Computed values

monoclinic Y2CoGa2 (#12) / DFT (r2SCAN) / net magnetic moment: 0.00 μB/atom
tetragonal Ba2AgRhO6 (#87) / DFT (r2SCAN) / net magnetic moment: 0.33 μB/atom
monoclinic SrLaCuGaO5 (#9) / DFT (r2SCAN) / net magnetic moment: 0.00 μB/atom
TlFeUSe3 (Cmcm) / r2SCAN+rVV10 / net magnetic moment: 0.17 μB/atom
CoTiO3 (R-3) / r2SCAN+U / net magnetic moment: 0.00 μB/atom
orthorhombic GdScS3 (#62) / DFT (r2SCAN) / net magnetic moment: 0.00 μB/atom
C9H12CuN4O4 (P-1) / r2SCAN+rVV10 / net magnetic moment: 0.00 μB/atom
orthorhombic Eu2RhPdGa4 (#38) / DFT (r2SCAN) / net magnetic moment: 1.75 μB/atom
orthorhombic Fe5Co3 (#71) / DFT (r2SCAN) / net magnetic moment: 2.45 μB/atom
orthorhombic Nb6Cr5Mn (#71) / DFT (r2SCAN) / net magnetic moment: 0.30 μB/atom
triclinic CoV3(PO4)4 (#1) / r2SCAN+U / net magnetic moment: 0.08 μB/atom
monoclinic Ti4V2In3N3 (#15) / DFT (r2SCAN) / net magnetic moment: 0.00 μB/atom
monoclinic Tl3CaPu2S6 (#12) / r2SCAN+rVV10 / net magnetic moment: 0.00 μB/atom
tetragonal YFe2SiP (#107) / DFT (r2SCAN) / net magnetic moment: 0.00 μB/atom
orthorhombic NbNiRuRh (#47) / DFT (r2SCAN) / net magnetic moment: 0.06 μB/atom
monoclinic Fe2Ni2Ir5 (#12) / DFT (r2SCAN) / net magnetic moment: 0.00 μB/atom